Computed values

compound & symmetry & system & theory & remark & result \\
\hline
LaYO$_3$ & R-3 & - & DFT-HSE06 & - & mean atomic volume 16 Å³/atom \\
Ba$_2$GaAl & R3m & Cu incorporated on the Ga sublattice, 1-in-7 replacement & DFT-r2SCAN & - & density of electronic states g(E) within roughly 0.4 eV on either side of the Fermi level 0.823 states/eV per atom \\
CsSiTe$_3$ & Cc & neutral Si-site vacancy (site 1 of 2), 40 atoms per supercell, pure elements as reference & DFT-PBEsol & - & ΔE$_f$ 1.2 eV \\
In$_6$P$_4$AsSb & P3m1 & Ge incorporated on the As sublattice, 1-in-4 replacement & AM05 & doubtful & total magnetic moment per cell 0.001 μB; max. atomic spin moment m$_s$ 0.000 μB \\